HfZrGe2O8 (#82) was studied in revPBE (remark: doubtful), where its harmonic average of the effective mass of holes over crystal directions equals 1.540 m₀. AlGa2B3N6 (Cm) was studied in PBEsol, where its harmonic average of the effective mass of holes over crystal directions equals 0.632 m₀, its Hill shear modulus equals 138.6 GPa, its VRH Young's modulus equals 350.4 GPa, its max. Γ phonon freq. (computed cell) equals 1054 cm⁻¹, its excess enthalpy over a mechanical mixture of R3m GaBN2 and R3m AlBN2 equals -2.681 meV per atom and its ν_H equals 0.265. Within GLLB-SC, a 2D sheet of SbPO4 is found to have a harmonic average of the effective mass of holes over crystal directions of 1.397 m₀. Within PBE+D3(BJ), a 2D sheet of Hf3S5Se (#146) (2 layers thick) is found to have a harmonic average of the effective mass of holes over crystal directions of 0.250 m₀. Li4BaN2 (#141) was studied in PBEsol, where its harmonic average of the effective mass of holes over crystal directions equals 2.063 m₀. Within PBEsol, ordered Cd0.25Zn0.75O (#6) (remark: doubtful: the gap is so narrow that the bands may be inverted) is found to have a harmonic average of the effective mass of holes over crystal directions of 0.201 m₀. YLuS3 (R32) was studied in r2SCAN, where its harmonic average of the effective mass of holes over crystal directions equals 0.631 m₀. Within PBE+D4, a 2D sheet of GaS (#166) (1 ML) is found to have a harmonic average of the effective mass of holes over crystal directions of 3.679 m₀. Within PBEsol, Mg2HgZn3O6 (#5) is found to have a harmonic average of the effective mass of holes over crystal directions of 0.508 m₀ and an excess enthalpy over a mechanical mixture of P-4m2 MgZnO2 and P-4m2 HgZnO2 of 6.267 meV per atom. Al5InAs5P (#8) was studied in PBEsol, where its harmonic average of the effective mass of holes over crystal directions equals 0.223 m₀. Sc6AlInN8 (#8) was studied in PBEsol, where its harmonic average of the effective mass of holes over crystal directions equals 0.423 m₀ and its excess enthalpy over a mechanical mixture of C2/m Sc3InN4 and C2/m Sc3AlN4 equals -0.574 meV per atom. SnGeSi2O8 (#71) was studied in PBEsol, where its harmonic average of the effective mass of holes over crystal directions equals 1.310 m₀ and its excess enthalpy over a mechanical mixture of Cmmm GeSiO4 and Cmmm SnSiO4 equals 22.41 meV per atom. InAl2P2As (#44) was studied in r2SCAN, where its harmonic average of the effective mass of holes over crystal directions equals 0.289 m₀ and its max. Γ phonon freq. (computed cell) equals 419.2 cm⁻¹. Within PBE, LiAg3Br4 (#12) (remark: doubtful) is found to have a harmonic average of the effective mass of holes over crystal directions of 0.770 m₀. SrCaZr2Nb4O16 (#5) was studied in LDA (remark: doubtful), where its harmonic average of the effective mass of holes over crystal directions equals 1.864 m₀. Within PBEsol, PbCaZrTiO6 (I-4) is found to have a harmonic average of the effective mass of holes over crystal directions of 1.341 m₀.